We ran r2SCAN ΔSCF on r2SCAN+rVV10 geometries on a C atom (bonded to 3 H and C; one of 3 alike) of intact adsorbed tBuCOOH on dehydrated amorphous SiO2 surface exposing strained silicon atoms and bearing 1.4 free OH groups per square nanometer (adsorbed at an areal density of 0.69/nm²) (remark: its lab check passed, but had no case like this; one small patch, and a learned potential made the glass; the surface is metastable, as it has a lower form; at best metastable, as a reacted form is lower) and found that its core-level C 1s binding energy (from the vacuum level of the adsorbate-free surface, calibrated to one measured line) is 291.20 eV.